r2SCAN-D4//ωB97X-D3(BJ) predicts that the reaction TiCl4(OH2)(g) + e⁻ → TiCl4⁺(g) + H2O(g) + 2e⁻ (remark: not checked against measurements) has a thermochemical onset at 0 K of 11.43 eV.
r2SCAN gives Ge_i in Ge-I (total spin moment of 0 μB in the +2 charge state and 1 μB in the +1 charge state) (remark: one charge is never the lowest (negative U); one vibration describes it poorly; one charge would lose its carrier to a band; from an extrapolated curve; such values missed their lab check) a mean number of phonons emitted (Huang–Rhys factor) on relaxing in charge state +1 from the charge +2 geometry of 45.
r2SCAN gives an In atom (bonded to 6 O at 2.10 to 2.34 Å) in a-InGaO (In:Ga = 3:1) (quenched, defect-free, sample ID 3) (remark: such values missed their lab check, which had only other elements; a learned potential made the glass) a ¹¹⁵In NMR quadrupolar coupling parameter C_Q of -207 MHz and a quadrupolar asymmetry parameter ηQ of 0.23.
r2SCAN ΔSCF on r2SCAN+rVV10 geometries gives an N atom (bonded to 2 C and Zr, and to Ga of the surface) of intact adsorbed ZrCp(NMe2)3 on bare amorphous InGaZnO4 substrate (0.86 nm⁻² coverage) (remark: its lab check passed, but had no case like this; one small patch, and a learned potential made the glass; at best metastable, as a reacted form is lower) a N 1s core-electron binding energy (CEBE) from the adsorbate-free substrate's vacuum level on a scale anchored to one measured line of 404.04 eV.
PBEsol predicts that Cu substituting for Al at the Σ3 (111)[1-10] symmetric tilt grain boundary in CsCl-type RhAl (one solute atom per 0.61 nm²) (remark: not checked against measurements) has a min E_seg vs. substitutional solute in bulk RhAl (E_seg < 0: segregation favored) of -0.25 eV.
ωB97M-V without VV10//ωB97X-D3(BJ) gives gaseous FeI2(CO)4 (name: tetracarbonyldiiodoiron) an electric dipole moment of 0.00 D.
LAK on r2SCAN geometries gives a Zn atom (bonded to 4 O; 3.64 Å from the defect) at an O vacancy holding one H (charge -1; as H on metal; the missing O was bonded to 1 Ga and 2 Zn; nearest metals Zn at 1.6 Å, Zn at 1.7 Å, Zn at 2.1 Å, Zn at 2.2 Å and Zn at 3.3 Å) in amorphous 1:1:4 indium-gallium-zinc oxide (remark: such values missed their lab check; a learned potential made the glass; it may ionize in a larger cell; metals trap two of the electrons, and in HSE06 such forms are almost never as stable as charge +1; includes a lasting rearrangement of the glass) a C_Q(⁶⁷Zn) of 20.1 MHz.
B3LYP-D4/C-PCM with no outer waters gives [CuF4]2− in water (square planar, doublet) a highest harmonic vibrational frequency of 452 cm-1.
HSE06 ΔSCF on r2SCAN+rVV10 geometries gives an N atom (in C6H6N; bonded to H and C, and to Ga of the surface) of the adsorbed product of the step OH* + aniline → NHPh* + H2O on hydroxylated β-Ga2O3(010), with 5.8 terminal OH and 5.8 bridging OH per nm² (coverage 0.73 per nm²) (remark: not checked against measurements; the product may have lower forms) a ΔBE(N 1s) vs. N bonded to 2 H and C in C6H5NH2(g) of -2.89 eV.
r2SCAN-D4//ωB97X-D3(BJ) predicts that gaseous ZnMe(nBu) (name: butyl(methyl)zinc) (remark: this method's mean absolute error is over its lab check's limit) has an ionization energy without geometry relaxation of 8.56 eV.
PBEsol at r2SCAN's lattice gives H_i in C-type O3Y2 (C3 geometry, q = -1) a ⟨d(H–Y)⟩ over 4 Y neighbors of the defect H of 2.308 Å.
LDA gives parallel-stacked bilayer MoSe2 along the AbA BcB → AbA CaC sliding path (with +1% biaxial strain applied, stacking notation starts at the bottom, capitals mark anions) (remark: not checked against measurements) a Frenkel-Kontorova shear soliton energy of 1.035 eV/nm, an EDW (tensile wall, FK model) of 1.651 eV/nm and a tensile soliton width (Frenkel-Kontorova model) of 5.27 nm.
r2SCAN + Boltzmann transport gives rock-salt NbC (Fm-3m) (remark: this method missed its lab check; the mean free path is too short for Boltzmann transport to be reliable) a phonon-limited electrical resistivity at 295 K of 24.6 μΩ cm, a phonon-limited electrical resistivity at 373 K of 32.2 μΩ cm and a phonon-limited electrical resistivity at 673 K of 59.1 μΩ cm.
ωB97M-V//ωB97X-D3(BJ) gives the gas-phase dissociation MoOCl(NEtMe)⁺ → MoO(NEtMe)⁺ + Cl (remark: not checked against measurements) a 0 K dissociation energy of 4.09 eV.
PBE0-D3(BJ) gives gaseous BiPh3 a molecular dipole moment of 0.25 D, a HOMO energy level of -6.63 eV, a calculated HOMO/LUMO gap, ΔEH-L of 5.98 eV, a ZPE correction to the electronic energy of 712.1 kJ mol⁻¹, a molar entropy under standard conditions of pressure, 298 K of 558 J/(mol K) and a harmonic frequency of the strongest IR band of 721 cm-1.
LAK + Boltzmann transport with a constant mean free path gives Chevrel phase CdMo6S8 (r2SCAN-relaxed structure) (remark: the same calculation in r2SCAN missed its lab check) an ordinary low-field Hall coefficient RH for B ∥ a at 295 K (negative for electrons) of 1.81 ×10⁻¹⁰ m³/C, a low-field ordinary Hall coefficient RH at 295 K for B ∥ c of -4.46 ×10⁻¹⁰ m³/C and a direction-averaged ordinary low-field Hall coefficient RH at 295 K (negative for electrons) of -0.281 ×10⁻¹⁰ m³/C.
transition-state theory on rev-vdW-DF2//r2SCAN+rVV10 gives the reaction O-H* + Ru(acac)3 → O-Ru(acac)2* + Hacac (Ru(acac)3 = tris(acetylacetonato)ruthenium) at a full inhibitor layer of acetic acid (bound by AcOH + OH* → C2H3O2* + H2O; 0.7 per nm²) on methylated amorphous SiO2 as a model for SiOCH, with 2.8 Si–CH3 nm⁻² and 1.4 OH nm⁻² (10 Pa gas pressure, 1.45 nm² cell) (remark: not checked against measurements; crowded by its periodic images; one patch of a glass that a learned potential made; the slab may have a lower form; with estimated vibrations) an activation energy for reaction out of the adsorbed state from the Arrhenius equation at 250 °C of 2.35 eV and a log k (base 10, k in s⁻¹) for the surface reaction from the adsorbed state at 250 °C of -12.1.
r2SCAN gives polar Pca2₁ ZrO2 containing Mg on 3.12% of cation sites together with compensating O-site vacancies on 1.56% of O sites (Zr31MgO63 SQS supercell, one configuration, matched to the polar phase's (001) plane at -1% biaxial strain, own lowest-energy orientation) (remark: not checked against measurements) a smallest pseudocubic lattice constant of 5.019 Å, an intermediate pseudocubic lattice constant of 5.139 Å and a longest cell edge in the pseudocubic setting of 5.224 Å.
PBEsol + Boltzmann transport with a constant mean free path gives Ir3Zr5 (P6_3/mcm) (r2SCAN-relaxed structure) (remark: the same calculation in r2SCAN missed its lab check; so anisotropic that a polycrystal's value can lie far from the mean) an ordinary low-field Hall coefficient RH for B ∥ a at 295 K (negative for electrons) of 3.56 ×10⁻¹⁰ m³/C, a low-field ordinary Hall coefficient RH at 295 K for B ∥ c of -15.1 ×10⁻¹⁰ m³/C and a direction-averaged ordinary low-field Hall coefficient RH at 295 K (negative for electrons) of -2.66 ×10⁻¹⁰ m³/C.
r2SCAN predicts that an O atom (bonded to 1 In and 2 Ga; 3.27 Å from the defect) at an O vacancy (charge 0; the missing O was bonded to 1 Ga and 2 Zn; nearest metals Ga at 1.6 Å, Zn at 1.6 Å, Zn at 2.8 Å, Zn at 3.0 Å and Zn at 3.3 Å) in amorphous 2:1:1 indium-gallium-zinc oxide (remark: not checked against measurements; a learned potential made the glass; with the core hole its sign may differ) has an initial-state O 1s binding energy relative to the average for oxygen in the defect-free film of 0.04 eV and a ΔEB(O 1s, initial state) with respect to the same site in the defect-free cell of -0.20 eV.
harmonic transition-state theory on rev-vdW-DF2 gives the reaction Rh(acac)3* → Rh(acac)2* + acac* on Rh(111) precovered with 3.8 NH per nm² (1.57 nm² cell, acac: acetylacetonate) (remark: this method missed its lab check on clean surfaces' barriers; any barrier to entering the layer is left out; only an estimate, as no saddle converged; may be too fast, as any rise to the separated fragments isn't counted) a log10 of the reactive uptake coefficient at 300 °C, excluding site blocking by the layer of -7.5.
rev-vdW-DF2 on r2SCAN+rVV10 geometries gives one tungsten atom on an unsupported 1H-WS2 monolayer with two neighbouring columns of sulfur removed (remark: the same calculation in r2SCAN+rVV10 missed its lab check) a depth of the deepest binding site below the free-atom energy (positive if bound) of 6.21 eV, a saddle-point energy for passing through, measured from the free-atom limit of -4.00 eV, an energy relative to an adatom on the pristine sheet at its deepest site of -4.58 eV and an ETS for penetration vs. adatom on the pristine sheet of -2.38 eV.
r2SCAN+rVV10 predicts that polar o-Hf0.5Zr0.5O2 co-doped on the cation sublattice with Sc (6.25%) and Ta (6.25%) (stress-free, Hf14Zr14Sc2Ta2O64 SQS supercell, one configuration) has a Bader charge of Sc (average) of 2.13 e, a Bader charge of Hf (average) of 2.73 e, a Bader charge of Zr (average) of 2.69 e, a Bader charge of Ta (average) of 3.04 e and a Bader charge of O (average) of -1.35 e.
harmonic transition-state theory on optB88-vdW//rev-vdW-DF2 predicts that the elementary step Ta(CH3NCH2)* → Ta* + CH3NCH2* on the Si-terminated TaSi2(10-12) slab (remark: the same calculation in rev-vdW-DF2 missed its lab check on barriers) has a log10(kf/s⁻¹) at 200 °C of -6.5, a log10(kf/s⁻¹) at 300 °C of -3.2, a log10(kf/s⁻¹) at 400 °C of -0.9 and a lg(k_rev/s⁻¹) at 300 °C, site-normalised, unit coverages of 4.4.